Calculated properties

Compound  Case  Method  Remark  Intrinsic coercive field from the maximum slope of the switching path, forward [MV/cm]  Ideal coercive field from the steepest point of the switching energy profile, backward [MV/cm]
Pca2_1 Hf0.5Zr0.5O2:Sr with 3.12% Sr on the cation sublattice and 1.56% compensating plus 1.56% uncompensated V_O on the O sublattice  σ = 0, one Zr16Hf15SrO62 SQS supercell, coherent polarization reversal with polar/spacer layer exchange  LDA  the same calculation in r2SCAN+rVV10 missed its lab check; real films switch at far lower fields  8.5  7.7